compound; system; functional; remark; ⁷¹Ga NMR quadrupolar coupling parameter C_Q [MHz]
amorphous multicomponent oxide with In, Ga and Zn cations in a mole ratio of 1:3:2; Ga atom (bonded to 4 O at 1.83 to 1.88 Å), defect-free, melt-quenched sample 8; r2SCAN with semicore states; "such values missed their lab check; a learned potential made the glass"; 12.0